First-principles data

## Co(Me-amd)2 adsorbed on Co/Si-terminated CoSi(100) precovered with 10.2 H per nm², 1.56 nm² cell, Me-amd: N,N'-dimethylacetamidinate
rev-vdW-DF2 results
remark: this method missed its lab check on clean surfaces
adsorption energy (negative if bound): -3.25 eV
change in adsorption energy from the clean surface (positive if weaker): 1.61 eV

## 3-atom tungsten nucleus on the clean InP(110) surface, lowest-energy structure found, surface reactions included
rev-vdW-DF2 results
remark: the same calculation in r2SCAN+rVV10 missed its lab check; an atom lies within the surface; may include a change of the surface itself; the lowest form lies wholly beneath the top layer; it reacts with the surface, and a lower structure may well be missing
binding energy per atom against isolated adatoms (positive if bound): 0.93 eV

## reaction CH3CHCH2* → CH2CHCH2* + H* on Ni-terminated δ-Ni2Si(100) (axes b < a < c) precovered with 13.4 Si per nm², cell cross-section 1.05 nm^2
optB88-vdW//rev-vdW-DF2 results
remark: the same calculation in rev-vdW-DF2 missed its lab check on clean surfaces' barriers; the barrier may be too high, as the path starts above the reactants' lowest state; the surface itself rearranges
energy of the transition state relative to the gas-phase reactant: -0.30 eV
energy of the transition state less that on the clean surface, both relative to the gas: 0.29 eV

## hexagonal lanthanum oxide [P-3m1], Al–Ge defect pair (Al_La–Ge_La), charge -1, atom: O with 1 Al at 1.83 Å, 1 Ge at 1.98 Å and 2 La at 2.57 Å, 1.8 Å from the defect
r2SCAN results
Bader charge of O (ground state): -1.49 e
change in the Bader charge of O (from the perfect crystal): -0.12 e

## baddeleyite-type hafnium oxide, C–Mg defect pair (C_O–Mg_Hf), charge +1, spin 1/2, on the O site with 3 Hf at a mean 2.08 Å, about C1 symmetry, nucleus: O with 1 C at 1.41 Å, 2 Hf at 2.22 to 2.42 Å and 1 Mg at 2.34 Å, 1.41 Å from the atom with the most spin
r²SCAN on HSE06 geometries results
quadrupole coupling eQVzz/h of ¹⁷O: -7.77 MHz
net spin on the atom (in its Voronoi cell): 0.114 electrons

## aqueous oxidation of the Ge-Ge bond of GeH2-Ge on an edge of a ten-atom cage cut from germanium and capped with H, as on a (100) face (a cluster model of germanium) by H2O2, extra explicit H2O: 3, etchant: 1 mol/L, mechanism: one-step oxidation
PBE0-D3(BJ)/SMD//B3LYP-D4 results
remark: this method missed its lab check
Gibbs energy of the reactant complex relative to the separated reactants (25 °C): 22.0 kJ/mol
Gibbs energy of the transition state relative to the separated reactants (2 Ge-O bonds form, Ge-Ge breaks, O-O breaks and H transfer, 25 °C): 148.2 kJ/mol
Gibbs energy of the product complex relative to the separated reactants (25 °C): -302.0 kJ/mol

## complex formed between RuH2(PF3)4 and NH2 prior to the gas-phase abstraction yielding RuH(PF3)4 and NH3, doublet spin state
ωB97X-D3(BJ) results
entropy at 298 K and 1 bar relative to the separated reactants: -115.6 J/(mol K)
total Hirshfeld charge on the first reactant's atoms: -0.02 e
net spin population on the first reactant's atoms: 0.04

## gaseous AlH(NMe2)2, name: bis(dimethylamido)hydridoaluminium
binary-encounter-Bethe (BEB) theory on G0W0 levels//ωB97X-D3(BJ) results
remark: not checked against measurements
total electron-impact ionization cross section at 70 eV: 20.7 Å²
total electron-impact ionization cross section at 100 eV: 20.0 Å²
total electron-impact ionization cross section at 200 eV: 15.6 Å²
total electron-impact ionization cross section at 500 eV: 9.05 Å²
total electron-impact ionization cross section at 1000 eV: 5.45 Å²

## AlSb (F-43m) with Se on 3.12% of the Sb sites (5.4×10²⁰ cm⁻³), periodic array of neutral dopants, at the undoped r2SCAN+rVV10 lattice, no spin-orbit coupling
LAK on r²SCAN geometries results
remark: not checked against measurements
computed band gap of the undoped host: 1.645 eV

## Si2Cl6(ad) → 2 SiCl3(ad) on Si-terminated NiSi2(111), precovered with 15.6 Ni per nm², cell cross-section 1.15 nm^2
optB88-vdW//rev-vdW-DF2 results
remark: the same calculation in rev-vdW-DF2 missed its lab check on clean surfaces' barriers; only an estimate, as no saddle converged; it binds differently on the clean surface; the clean surface's value is doubtful; further bonds break past the saddle
energy of the transition state less that on the clean surface, both relative to the gas: -1.22 eV

## 4H-SiC [P63mc], Ti on Si's site next to a vacancy of Si, on the hexagonal site of Si and the quasi-cubic site of Si, net spin 2 μB at charge -2 and 1 μB at charge -3
DD-r²SCAN results
remark: such values missed their lab check
relaxation energy (charge -2, from the geometry of charge -3): 0.41 eV
Huang Rhys factor (charge -2, from the geometry of charge -3): 6.8
effective phonon energy (charge -2, along the -2/-3 configuration coordinate): 53 meV
relaxation energy (charge -3, from the geometry of charge -2): 0.40 eV
Huang Rhys factor (charge -3, from the geometry of charge -2): 6.6
effective phonon energy (charge -3, along the -2/-3 configuration coordinate): 54 meV

## a bilayer of H-MoSeTe (Se-Mo-Te from the bottom) sliding from AbA BcB to AbA CaC stacking, sites lettered from the bottom, anions in capitals
r²SCAN+rVV10 results
remark: not checked against measurements
magnitude of the electrostatic potential step across a lone H-MoSeTe layer on this lattice: 0.788 V
change in the electrostatic potential step (vacuum above minus below): 102.1 mV
switchable 2D polarization (half the magnitude of the change in the vertical dipole per area): 0.452 pC/m
interlayer binding energy (in AbA BcB stacking): 21.97 meV/Å²
sliding barrier (out of AbA BcB stacking): 20.39 meV per unit cell
sliding barrier per area (out of AbA BcB stacking): 2.015 meV/Å²

## adsorbate-free InAs(110), band of the symmetric C-H stretch of CH3 bonded to Si (3 modes per cell) at the reacting site after the step SiMe3(NMe2) → SiMe3* + NMe2*, supercell cross-section 1.6 nm²
rev-vdW-DF2 results
remark: not checked against measurements; the product may have lower forms
infrared intensity (per cell, field normal to the surface): 4.1 km/mol

## Ge [Fd-3m], ordered alloy with In on 1 of 16 Ge sites, neutral Ge15In cell of symmetry F-43m, in shear on (111) along [11-2], other stresses relaxed
r2SCAN results
remark: on a k-mesh that may miss the band edges
computed band gap (from the highest filled to the lowest empty level, so zero if the guest adds carriers, at 17.5% shear strain): 0.00 eV
computed band gap (from the highest filled to the lowest empty level, so zero if the guest adds carriers, at 21% shear strain): 0.00 eV
computed band gap (from the highest filled to the lowest empty level, so zero if the guest adds carriers, at 24.5% shear strain): 0.00 eV
computed band gap (from the highest filled to the lowest empty level, so zero if the guest adds carriers, at 25.9% shear strain): 0.00 eV
computed band gap (from the highest filled to the lowest empty level, so zero if the guest adds carriers, at 28% shear strain): 0.00 eV
computed band gap (from the highest filled to the lowest empty level, so zero if the guest adds carriers, at 31.5% shear strain): 0.00 eV

## ordered Hf0.5Zr0.5O2 [Pc], C–W defect pair (C_O–W_Hf), -2 charge state, polar o-phase, Hf and Zr ordered on alternate (001) planes, O site with O–Hf = 2.13–2.25 Å (×2) and O–Zr = 2.13–2.26 Å (×2)
r2SCAN results
Bader charge of O (mean over 2 atoms 2.2 Å from the defect's centre): -1.29 e
Bader charge of Hf (one atom 2.6 Å from the defect's centre): 2.55 e
Bader charge of Zr (one atom 2.6 Å from the defect's centre): 2.58 e
Bader charge of O (one atom 2.6 Å from the defect's centre): -1.32 e
Bader charge of O (one atom 2.7 Å from the defect's centre): -1.30 e
Bader charge of O (one atom 2.8 Å from the defect's centre): -1.27 e

## CH3O on Rh(211) with 1.7 preadsorbed MeCp ligands per nm², cell cross-section 1.78 nm^2
optB88-vdW//rev-vdW-DF2 results
remark: the same calculation in rev-vdW-DF2 missed its lab check on clean surfaces; the layer has a lower arrangement that the search missed
formation energy (against CH4(g), H2O(g) and H2(g)): 0.38 eV